{"compound": "low-density a-InGaZnO4 (ρ = 5.53 g/cm³)", "system": "In atom (bonded to 5 O; 3.87 Å from the defect) at an O vacancy (charge 0; the missing O was bonded to 2 In and 1 Ga; nearest metals In at 1.5 Å, In at 2.0 Å, Ga at 2.9 Å, Ga at 3.2 Å and In at 3.2 Å)", "method": "r2SCAN meta-GGA", "remark": "not checked against measurements; a learned potential made the glass; with the core hole its sign may differ", "initial-state chemical shift of the In 1s binding energy from its mean in the defect-free film [eV]": 0.04, "initial-state In 1s core-level binding energy shift relative to the same atom in the defect-free structure [eV]": 0.05}
{"compound": "amorphous SiO2 with 4.1 OH per nm²", "system": "reaction O-H* + MoOCl4 → O-MoOCl3* + HCl at a full inhibitor layer of butylphosphonic acid (bound by BuPO3H2 + OH* → PC4H10O3* + H2O; 3.4 per nm²), 1.45 nm² cell", "method": "HSE06-D3(BJ)//r2SCAN+rVV10", "remark": "not checked against measurements; one patch of a glass that a learned potential made; the slab has a lower form", "E(separated products) − E(separated reactants) [eV]": 0.92}
{"compound": "amorphous In-Ga oxide (In:Ga = 3:1)", "system": "In atom (bonded to 5 O; to 6 O without the defect; 2.53 Å from the defect) at an O vacancy (charge 0; the missing O was bonded to 3 In and 1 Ga; nearest metals In at 1.9 Å, In at 2.2 Å, In at 2.5 Å, Ga at 3.1 Å and Ga at 3.5 Å)", "method": "r2SCAN meta-GGA", "remark": "such values missed their lab check, which had only other elements; a learned potential made the glass; it may ionize in a larger cell; includes a lasting rearrangement of the glass; the sign means little, as η is near 1", "¹¹⁵In quadrupolar coupling constant C_Q [MHz]": 286, "asymmetry parameter η of the electric field gradient tensor": 0.94}
{"compound": "reaction Ru(chd)(CO)* → Ru(CO)* + chd* on Ru(10-11)", "system": "chd: 1,3-cyclohexadiene", "method": "RPBE//rev-vdW-DF2", "remark": "close to its periodic image, so may depend on the cell's size; the barrier may be too low, as DFT didn't follow the whole path; DFT didn't follow the whole path", "activation barrier relative to the adsorbed reactant [eV]": 1.19}
{"compound": "4H-carborundum", "system": "P_Si–v_C complex, 4H polytype, charge 0, spin 1/2, on the quasi-cubic site of C and the quasi-cubic site of Si, about Cs symmetry, nucleus: C with 1 P at 1.86 Å and 3 Si at 1.89 to 1.91 Å, 4.78 Å from the atom with the most spin", "method": "HSE06 hybrid DFT", "¹³C Fermi contact term a [MHz]": 9.65, "dipolar ¹³C hyperfine coupling constant T (A∥ = a_iso + 2T) [MHz]": 1.85, "Voronoi atomic spin population ρ [electrons]": 0.018, "s contribution to the site's PAW-sphere spin magnetisation [electrons]": 0.002, "local p-channel spin population (PAW-sphere projection) [electrons]": 0.009}
{"compound": "the reaction BH2F* → BH2* + F* on Mo(110)", "method": "optB88-vdW//rev-vdW-DF2", "remark": "not checked against measurements", "ΔEr (each adsorbed species calculated separately) [eV]": -0.30}
{"compound": "the aqueous cleavage of the Si-O bond of SiF3-OSi(NH2)3 (a cluster model of silicon oxynitride) by HF", "system": "3 further explicit waters, etchant at 1 mol/L, associative path", "method": "ωB97M-V/SMD//B3LYP-D4", "remark": "this method missed its lab check", "electronic energy change on forming the reactant complex from the isolated reactants [kJ/mol]": -50.7, "electronic energy of INT1 (adduct) relative to the isolated reactants [kJ/mol]": -85.1, "TS2 electronic energy (2 × H transfer, vs. free reactants) [kJ/mol]": -70.2, "E_elec rel. to isolated reactants (2nd intermediate, adduct) [kJ/mol]": -95.4, "electronic energy of the third transition state relative to the separated reactants (Si-F forms and H transfer) [kJ/mol]": -66.0, "electronic energy of the adduct (third intermediate) referenced to the infinitely separated reactants [kJ/mol]": -108.1}
{"compound": "the gas-phase protolysis NbF5 + CH3CH(CH3)OH → Nb(CH3CH(CH3)O)F4 + HF", "method": "r2SCAN-D4//ωB97X-D3(BJ)", "remark": "the same calculation in ωB97M-V missed its lab check on transition metals' reaction enthalpies", "reaction enthalpy ΔHr (298 K) [kJ/mol]": 1.7}